Crystal, Space group, Case, Functional, Calculated bandgap [eV]
rhombohedral In2PSb, R3m, "(0001) biaxial strain, ε = +2%", PBE, 0.00